Simulation summary

compound, system, functional, remark, overall barrier to travel 10 Å from the most stable position [eV]
additional sodium atom in an amorphous Si-rich SiN:H matrix with 13 atomic percent hydrogen, "0 charge state, average over supercells", DFT (r2SCAN), not checked against measurements; the glass is a bond-switching model; charge or spin leaves the guest in some cells; a lower path may be missing, 2.47
interstitial Sn in amorphous Al2O3, "+2 charge state, average over supercells", DD-PBE0 on r2SCAN geometries, not checked against measurements; a learned potential made the glass; a lower path may be missing, 4.50
an extra Cu atom in amorphous TiSi2O6, "charge +1, mean over cells", DFT (r2SCAN), not checked against measurements; a learned potential made the glass, 0.89
interstitial Ru in amorphous HfO2, "0 charge state, average over supercells", PBEsol on r2SCAN geometries, not checked against measurements; a learned potential made the glass; a lower path may be missing, 3.02
added lithium atom in borosilicate glass with B:Si = 4:15, "0 charge state, average over supercells", DD-PBE0 on r2SCAN geometries, not checked against measurements; the glass is a bond-switching model; charge or spin leaves the guest in some cells; a lower path may be missing; an electronic state is unsure, 1.43
interstitial Mo in amorphous Ta2O5, "+5 charge state, average over supercells", HSE06 on r2SCAN geometries, not checked against measurements; a learned potential made the glass; a saddle is unconfirmed; a lower path may be missing, 4.07
interstitial Mo in amorphous GeO2, "0 charge state, average over supercells", r2SCAN+rVV10 on r2SCAN geometries, not checked against measurements; a learned potential made the glass; an electronic state is unsure; a saddle is unconfirmed; a lower path may be missing; charge or spin leaves the guest in some cells, 6.87
an extra Ru atom in amorphous Hf2Si2O5N2, "charge +1, mean over cells", DD-PBE0 on r2SCAN geometries, not checked against measurements; a learned potential made the glass; an electronic state is unsure; a lower path may be missing, 2.65
interstitial Cu in amorphous Ge2As3Se5, "0 charge state, average over supercells", DD-PBE0 on r2SCAN geometries, not checked against measurements; a learned potential made the glass; charge or spin leaves the guest in some cells; the guest binds to a flaw of the glass in some cells, 0.82
an extra In atom in amorphous InGaZnO4, "charge +3, mean over cells", PBEsol on r2SCAN geometries, not checked against measurements; a learned potential made the glass; a lower path may be missing, 2.70
interstitial Ru in amorphous TiO2, "0 charge state, average over supercells", r2SCAN+rVV10 on r2SCAN geometries, not checked against measurements; a learned potential made the glass; a saddle is unconfirmed, 2.13
interstitial K in amorphous AlN, "+1 charge state, average over supercells", PBEsol on r2SCAN geometries, not checked against measurements; a learned potential made the glass; a lower path may be missing, 4.19
an extra Li atom in amorphous ZnSnO3, "charge +1, mean over cells", PBEsol on r2SCAN geometries, not checked against measurements; a learned potential made the glass, 1.43
an extra Na atom in porous organosilicate glass (SiCOH) with two methyl groups to three Si, "charge +1, mean over cells", DFT (r2SCAN), not checked against measurements; the glass is a bond-switching model; a saddle is unconfirmed, 0.64
an extra Ir atom in amorphous HfSiO4, "charge +1, mean over cells", DFT (r2SCAN), not checked against measurements; a learned potential made the glass, 2.47
interstitial Ir in amorphous Si3N4, "+1 charge state, average over supercells", r2SCAN+rVV10 on r2SCAN geometries, not checked against measurements; a learned potential made the glass; the guest binds to a flaw of the glass in some cells; a lower path may be missing, 3.99
densified glassy SiO2 with a single Mg interstitial, "+2 charge state, average over supercells", r2SCAN+rVV10 on r2SCAN geometries, not checked against measurements; the glass is a bond-switching model, 1.28
interstitial Mo in amorphous Al2O3, "+3 charge state, average over supercells", r2SCAN+rVV10 on r2SCAN geometries, not checked against measurements; a learned potential made the glass; a lower path may be missing, 4.84
interstitial Mo in amorphous SiO2, "0 charge state, average over supercells", PBEsol on r2SCAN geometries, not checked against measurements; a learned potential made the glass; an electronic state is unsure, 2.25
interstitial Al in amorphous Y2Si2O7, "+3 charge state, average over supercells", DFT (r2SCAN), not checked against measurements; a learned potential made the glass; a lower path may be missing, 4.56
interstitial Li in amorphous Si2N2O, "0 charge state, average over supercells", DFT (r2SCAN), not checked against measurements; a learned potential made the glass; charge or spin leaves the guest in some cells; an electronic state is unsure; the guest binds to a flaw of the glass in some cells, 1.43
interstitial Cu in amorphous SrTiO3, "+1 charge state, average over supercells", r2SCAN+rVV10 on r2SCAN geometries, not checked against measurements; a learned potential made the glass, 1.45
interstitial Na in amorphous MgSiO3, "+1 charge state, average over supercells", HSE06 on r2SCAN geometries, not checked against measurements; a learned potential made the glass, 2.21
interstitial K in amorphous Si2N2O, "+1 charge state, average over supercells", DFT (r2SCAN), not checked against measurements; a learned potential made the glass; the guest binds to a flaw of the glass in some cells, 5.16